Computed values

KLaO2 (R-3m), biaxial ε∥ = +1.2%, (10-10) plane; DFT (LDA) (remark: without LO-TO splitting); highest-frequency Γ mode without LO–TO splitting 417 cm^-1
Sr4AlGa3Si4H4 (P3m1); DFT (r2SCAN) (remark: without LO-TO splitting); highest-frequency Γ mode without LO–TO splitting 1305 cm^-1